First-principles data

MgNb2O6 in P4_2/mnm, #136, biaxially strained by -0.5% in the (001) plane; PBEsol; lattice constant a: 4.699 Å; lattice constant c: 9.180 Å; density: 5.015 g/cm³; mean distance to the nearest neighbour: 1.985 Å; shortest distance from Nb to its first shell of neighbours: 1.972 Å; longest distance from Nb to its first shell of neighbours: 1.989 Å [lab value: unstrained MgNb2O6 (magnocolumbite, Pbcn): density = 4.99 g/cm³]